Simulation summary

Ta₂Pb₂CGe₃ (Pmm2, orthorhombic) by r²SCAN → E_f 0.6 eV/atom
NbWB2 (Pmc21) by HSE06 → E_f -0.7 eV/atom
PbHg₃TeSe₃ (Cm, monoclinic) by r²SCAN → E_f -0.3 eV/atom
Cu3Rh4Ge2 (P-3m1) by HSE06 → E_f -0.4 eV/atom
Ga4AlSb5 (I-4m2) by AM05 → E_f -0.1 eV/atom
BiAsTe₃ (Cm, monoclinic) by PET-OMat-S+D3(BJ) (machine-learned potential) → E_f -0.1 eV/atom
TiPdAl (P6₃/mmc, hexagonal) by OFR2 → E_f -0.7 eV/atom
LiAl₂NbO₆ (R3, rhombohedral) by MACE-MPA-0 (machine-learned potential) → E_f -2.8 eV/atom
Ga₇P₅As₂ (R3m, rhombohedral) by PET-OMat-S (machine-learned potential) → E_f -0.4 eV/atom
Ca₂Pd₃In (R3̄m, rhombohedral) by r²SCAN → E_f -0.8 eV/atom
Ba₃Ca₂Bi₂O₂ (P4̄m2, tetragonal) by r²SCAN+D3(BJ) (remark: doubtful: it includes the strain energy of another functional's geometry) → E_f -1.9 eV/atom
NaPt2Te3 (R-3m) by r²SCAN+SOC → E_f -0.6 eV/atom
TaMoPt₆ (P6̄m2, hexagonal) by r²SCAN → E_f -0.5 eV/atom
Ta2VN3 (P-62c) by r²SCAN+SOC → E_f -1.3 eV/atom
TaAu (Pmmn, orthorhombic) by r²SCAN → E_f -0.1 eV/atom
ZrRuN (P4/nmm, tetragonal) by MACE-MPA-0 (machine-learned potential) → E_f -1.0 eV/atom
Ru₂Ir₃Ag (P4/mmm, tetragonal) by LDA → E_f 0.1 eV/atom
In₃Ga₂B₂Bi₇ (R3m, rhombohedral) by PET-OMAD-S (machine-learned potential) → E_f 0.4 eV/atom
Pb₂AsI (R3̄m, rhombohedral) by PET-OMAD-S (machine-learned potential) → E_f -0.3 eV/atom
ZrZnSn₂ (P4/mmm, tetragonal) by r²SCAN → E_f -0.2 eV/atom
Zr₃Cu₄Ga₂ (P6̄2m, hexagonal) by optB88-vdW → E_f -0.4 eV/atom
Be4TeSe3 (Amm2) by PET-MAD-S 1.6 (machine-learned potential) → E_f -0.7 eV/atom
K₂ZrCl₂I₄ (C2/m, monoclinic) by r²SCAN+D3(BJ)-ATM → E_f -1.8 eV/atom
ZrW₂Mo₅ (I4/mmm, tetragonal) by HSE06 → E_f 0.0 eV/atom